At the LAK level, orthorhombic bismuth tantalate shows a formation energy of -2.5 eV atom⁻¹. At the r2SCAN+D4 level, rhombohedral chromium(III) fluoride (space group R-3c) shows a formation energy of -3.1 eV atom⁻¹. As measured, it has a formation enthalpy of -1173 kJ/mol (298 K).